Simulation summary

compound, symmetry, case, theory, remark, result
Al3In2P2As3, C2, "neutral point defect P(i), simulation box of 30 atoms", LDA, -, net spin moment of the cell 0.995 μB; largest spin moment on one atom 0.524 μB
Mg3HgSe4, P-43m, "Sb substituting for Se, 1 in 16", PBEsol, -, net spin moment of the cell 1 μB; largest spin moment on one atom 0.260 μB
Ba2WO5, Pnma, "Cu substituting for W, 1 in 4", r2SCAN+rVV10, -, net spin moment of the cell 1 μB; largest spin moment on one atom 0.607 μB
rhombohedral CrGaB2O6, "R-3, rhombohedral", "Zn-on-B substitution, substituted fraction x = 1/8", TASK, -, net spin moment of the cell 11 μB; largest spin moment on one atom 3.037 μB
Mg2AlTaN4, Pmn21, "O substituting for N (site 3 of 3), 1 in 16", r2SCAN, -, net spin moment of the cell 1 μB; largest spin moment on one atom 0.187 μB
FeCaSbO5, C2/c, "neutral point defect V(Ca), simulation box of 32 atoms", PBEsol, -, net spin moment of the cell 0.000 μB; largest spin moment on one atom 3.521 μB
AuRbS2O8, P-1, "neutral point defect Au(i), simulation box of 36 atoms", r2SCAN+D4, -, net spin moment of the cell 1 μB; largest spin moment on one atom 0.506 μB
Mn2CoAl, F-43m, "Si substituting for Al, 1 in 8", PBEsol, doubtful, net spin moment of the cell 17 μB; largest spin moment on one atom 2.433 μB
pyrochlore-type Zr2La2O7, -, "point defect Au(Zr), 1/8 substitution", PBEsol, -, net spin moment of the cell 1 μB; largest spin moment on one atom 0.337 μB
orthorhombic CaGeO3 perovskite, -, "point defect Er(Ca), 1/8 substitution", PBEsol, doubtful, net spin moment of the cell 2.741 μB; largest spin moment on one atom 2.627 μB
Ga3SiCN3, Pm, "neutral C vacancy, 32-atom cell", MS-B86bl, -, net spin moment of the cell 2 μB; largest spin moment on one atom 0.196 μB
AlGa3Cu4O8, P2/m, "point defect Cd(Ga) (site 2 of 3), 1/6 substitution", PBEsol, -, net spin moment of the cell 1 μB; largest spin moment on one atom 0.095 μB
CuTa2O6, Imm2, "Ti substituting for Ta, 1 in 8", PBEsol, -, net spin moment of the cell 3 μB; largest spin moment on one atom 0.575 μB
tetragonal MoBaO4, -, "point defect Ce(Ba), 1/4 substitution", PBEsol+SOC, -, "net spin moment of the cell 1.925 μB; largest spin moment on one atom 0.942 μB; largest orbital moment on one atom, in size 0.959 μB"
Ca3SnF2, Cmcm, "neutral Sn vacancy, 24-atom cell", RS-DDH, doubtful, net spin moment of the cell 0.500 μB; largest spin moment on one atom 0.022 μB
stishovite (SiO2), P4_2/mnm, "point defect H(O), with 6.25% hydrogen", HLE17, -, net spin moment of the cell 1 μB; largest spin moment on one atom 0.238 μB